Sc3As2Se (space group P-3m1) by PBEsol → lowest zone-center optical phonon frequency (negative if imaginary) 117.6 cm-1
Au2CuSn (space group Fm-3m) by r²SCAN → lowest zone-center optical phonon frequency (negative if imaginary) 72.58 cm-1
Ti2Ta3Hf3 (space group Immm) by SevenNet-0 (machine-learned potential) → lowest zone-center optical phonon frequency (negative if imaginary) 27.41 cm-1
C13H9NSe (space group P2_12_12_1), 4 GPa by r2SCAN+D3(BJ) → lowest zone-center optical phonon frequency (negative if imaginary) 34.04 cm-1
NbWCu2Rh2 (space group Imm2) by SevenNet-l3i5 (machine-learned potential) → lowest zone-center optical phonon frequency (negative if imaginary) -53.03 cm-1
SrMnNiAs2 (space group I-4m2) by MACE-MPA-0 (machine-learned potential) (remark: doubtful: it relaxed to a cell whose proportions differ from the given one's by over 8%) → lowest zone-center optical phonon frequency (negative if imaginary) 82.37 cm-1
Eu4PdCuZn2 (space group P-6m2) by r2SCAN+D3(BJ) → lowest zone-center optical phonon frequency (negative if imaginary) 24.97 cm-1
TaCoSi (space group F-43m) by SevenNet-l3i5 (machine-learned potential) → lowest zone-center optical phonon frequency (negative if imaginary) 212.4 cm-1
TiRu2MoN4 (space group P-3m1) by SevenNet-0 (machine-learned potential) → lowest zone-center optical phonon frequency (negative if imaginary) 41.80 cm-1
CaMgMnGa2 (space group P4/mmm) by PET-OMat-S (machine-learned potential) → lowest zone-center optical phonon frequency (negative if imaginary) -27.10 cm-1
PtCu5Al4 (space group P3m1) by EAM (force field) → lowest zone-center optical phonon frequency (negative if imaginary) 24.92 cm-1
UAsTe (space group I4/mmm) by r²SCAN (remark: doubtful) → lowest zone-center optical phonon frequency (negative if imaginary) 50.97 cm-1